Computed values

* amorphous SiOCN with 11 at.% H (Si₄₀O₄₀N₁₈C₁₀H₁₄ model), reaction Si-C + HBr → Si-Br + H-C of one molecule with one Si-C bond, at one 1.88 Å bond picked as typical, with the attacked Si bonded to 2 O, 1 N and 1 C, and the leaving C to 2 H and 2 Si at angles of 106°, 106° and 129° to the bond: r2SCAN on r2SCAN+rVV10 geometries (remark: barely checked against measurements; the glass is a bond-switching model; probably about 0.2 eV too low, to judge by coupled cluster on molecules) transition-state energy relative to the gas-phase molecule and pristine glass 1.99 eV, barrier height from the molecule's lowest-energy configuration adjacent to the bond 2.22 eV
* amorphous-phase HfSiO₄, reaction Si-O + CH3OH → Si-OCH3 + H-O of one molecule with one Si-O bond, mean over 3 typical bonds: PBE0-D3(BJ) on r2SCAN+rVV10 geometries (remark: barely checked against measurements; a learned potential made the glass; probably about 0.2 eV too low, to judge by coupled cluster on molecules; the search is unsure in glasses with a metal; at some sites the attacked bond doesn't fully break; at some sites a higher saddle may lie on the way) transition-state energy relative to the gas-phase molecule and pristine glass 1.87 eV
* amorphous-phase SnO₂, reaction Sn-O + CH3OH → Sn-OCH3 + H-O of one molecule with one Sn-O bond, at one 2.09 Å bond picked for a low product, with the attacked Sn bonded to 6 O, and the leaving O to 3 Sn at angles of 106° and 124° to the bond: PBE0-D3(BJ) on r2SCAN+rVV10 geometries (remark: barely checked against measurements; a learned potential made the glass; probably about 0.2 eV too low, to judge by coupled cluster on molecules; the search is unsure in glasses with a metal; a higher saddle may lie on the way) transition-state energy relative to the gas-phase molecule and pristine glass 1.62 eV
* β-Si₃N₄(0001) slab capped with 6.0 NH₂/nm² and 6.0 NH/nm², etch step (*N)TiF3 + HCl(g) → *NH + TiClF3(g) (HCl breaking the last Ti-N back bond; once the site has reacted with 2 HF; Ti in place of the reacting Si atom; the site also has a dative bond to *NH; the site also has a dative bond to *NH2), 1.50 nm² cell: rev-vdW-DF2//r2SCAN+rVV10 (remark: r2SCAN+rVV10 missed its lab check on barriers; a higher saddle may lie on the way; a lower path may exist; the reference surface relaxed to a lower form) transition-state energy relative to the separated reactants 2.88 eV, activation energy of the reverse reaction starting from the adsorbed products 3.06 eV
* Si(100)-(2×1)-H with singly H-terminated dimer atoms, reaction Si-H* + Mn(EtCp)2 → Si-Mn(EtCp)* + EtCpH (ligand exchange on a hydrogen-ended surface), 1.18 nm² cell: rev-vdW-DF2//r2SCAN+rVV10 (remark: not checked against measurements; a higher saddle may lie on the way; a spin crossing wasn't calculated; its electronic state is in doubt; the gas's spin state is unsure; the path was followed in a higher electronic state; the saddle covers only a later part of the step) transition-state energy relative to the separated reactants -0.80 eV
* hydrogenated a-SiC containing 42 atom % H (Si₄₀C₄₄H₆₀ supercell), reaction Si-C + CH3OH → Si-OCH3 + H-C of one molecule with one Si-C bond, mean over 3 typical bonds: r2SCAN+rVV10 (remark: barely checked against measurements; the glass is a bond-switching model; probably about 0.2 eV too low, to judge by coupled cluster on molecules; at some sites a higher saddle may lie on the way) transition-state energy relative to the gas-phase molecule and pristine glass 2.97 eV, barrier height from the molecule's lowest-energy configuration adjacent to the bond 2.82 eV
* BPSG with an atomic ratio B:P:Si = 3:2:14 (modeled as Si₂₈B₆P₄O₇₅), reaction B-O + H2S → B-SH + H-O of one molecule with one B-O bond, at one 1.37 Å bond picked for a low transition state, with the attacked B bonded to 3 O, and the leaving O to 1 B and 1 Si at an angle of 118° to the bond: rev-vdW-DF2 on r2SCAN+rVV10 geometries (remark: barely checked against measurements; the glass is a bond-switching model; probably about 0.2 eV too low, to judge by coupled cluster on molecules; the attacked bond doesn't fully break; a higher saddle may lie on the way) transition-state energy relative to the gas-phase molecule and pristine glass 0.99 eV, barrier height from the molecule's lowest-energy configuration adjacent to the bond 1.45 eV
* porous methylated silica glass (SiCOH) containing two CH3 groups per three Si (modeled by Si₂₇C₁₈O₄₅H₅₄), reaction Si-CH3 + CH3OH → Si-OCH3 + CH4 of one molecule with one Si-CH3 bond, mean over 3 typical bonds: r2SCAN+rVV10 (remark: barely checked against measurements; the glass is a bond-switching model; probably about 0.2 eV too low, to judge by coupled cluster on molecules) transition-state energy relative to the gas-phase molecule and pristine glass 1.62 eV, barrier height from the molecule's lowest-energy configuration adjacent to the bond 2.13 eV
* hydroxylated m-ZrO₂(-111) with 4.5 bridging OH per nm², reaction O-H* + MgCp2 → O-Mg(C5H5)* + CpH (first ligand exchange), 1.33 nm² cell: r2SCAN+rVV10 (remark: this method missed its lab check on barriers; a higher saddle may lie on the way) transition-state energy relative to the separated reactants -1.04 eV, reverse barrier height measured from the adsorbed product state 0.36 eV
* Ge(110), with one H on each top Ge atom, etch step (*Ge)(*GeH)2Ge• + PF5(g) → (*Ge)(*GeH)2GeF + PF4(g) (the dangling bond taking F from PF5), 1.36 nm² cell: r2SCAN+rVV10 (remark: this method missed its lab check on barriers; semilocal DFT tends to lower or remove radicals' barriers) transition-state energy relative to the separated reactants 0.49 eV, activation energy of the reverse reaction starting from the adsorbed products 0.19 eV
* amorphous-phase As₂Se₃, reaction As-As + H2 → As-H + H-As of one molecule with one As-As bond, mean over 2 typical bonds: PBE0-D3(BJ) on r2SCAN+rVV10 geometries (remark: barely checked against measurements; a learned potential made the glass; probably about 0.2 eV too low, to judge by coupled cluster on molecules; many such bonds gave no path) transition-state energy relative to the gas-phase molecule and pristine glass 1.90 eV, barrier height from the molecule's lowest-energy configuration adjacent to the bond 1.85 eV
* ZrF₄ (β polymorph), (-111) surface, ligand transfer F* + In(CH3)3 → CH3* + InF(CH3)2, which hands CH3 to a top Zr atom (originally bonded to 6 F), 1.80 nm² cell: RPBE//r2SCAN+rVV10 (remark: r2SCAN+rVV10 missed its lab check on barriers; a higher saddle may lie on the way; a lower path may exist; the barrier may be largely the molecule's release from another site; the saddle may be that of another motion) transition-state energy relative to the separated reactants 0.71 eV, activation energy of the reverse reaction, measured from the adsorbed products 0.31 eV, largest cumulative energy rise from any state to a later one on the reaction and desorption pathway 1.19 eV
* amorphous-phase InGaZnO₄, reaction Zn-O + CH3OH → Zn-OCH3 + H-O of one molecule with one Zn-O bond, lowest found in a search over such bonds: r2SCAN+rVV10 (remark: barely checked against measurements; a learned potential made the glass; probably about 0.2 eV too low, to judge by coupled cluster on molecules; the search is unsure in glasses with a metal; the molecule may have easier ways to react; a higher saddle may lie on the way) transition-state energy relative to the gas-phase molecule and pristine glass 0.76 eV
* OH-terminated SiO₂(101) (α-cristobalite, single silanols, 4.9 OH nm⁻²), etch step (*O)SiF2(CH3) + HF(g) + NH3(g) → *OH + NH3(g) + SiF3(CH3)(g) (HF breaking the last Si-O back bond, with NH3 as the proton's relay), 1.63 nm² cell: rev-vdW-DF2//r2SCAN+rVV10 (remark: r2SCAN+rVV10 missed its lab check on barriers; a barrierless path may exist; a higher saddle may lie on the way; the saddle covers only a later part of the step) transition-state energy relative to the separated reactants -0.97 eV
* borosilicate glass with four B to 15 Si (modelled as Si30B8O72), reaction Si-O + NH3 → Si-NH2 + H-O of one molecule with one Si-O bond, at one 1.62 Å bond picked for a low transition state, with the attacked Si bonded to 4 O, and the leaving O to 1 B and 1 Si at an angle of 126° to the bond: rev-vdW-DF2 on r2SCAN+rVV10 geometries (remark: barely checked against measurements; the glass is a bond-switching model; probably about 0.2 eV too low, to judge by coupled cluster on molecules; the highest of 2 saddles; a higher saddle may lie on the way) transition-state energy relative to the gas-phase molecule and pristine glass 0.68 eV, barrier height from the molecule's lowest-energy configuration adjacent to the bond 0.83 eV
* a-Si:H with 10 at.% H (H₁₂Si₁₀₈ model), reaction Si-Si + CH3OH → Si-OCH3 + H-Si of one molecule with one Si-Si bond, at one 2.47 Å bond picked for a low transition state, with the attacked Si bonded to 4 Si, and the leaving Si to 4 Si at angles of 102°, 104° and 135° to the bond: r2SCAN on r2SCAN+rVV10 geometries (remark: barely checked against measurements; a learned potential made the glass; other bonds change too; some cells of the glass have a lower form; probably about 0.2 eV too low, to judge by coupled cluster on molecules; the highest of 3 saddles) transition-state energy relative to the gas-phase molecule and pristine glass 0.93 eV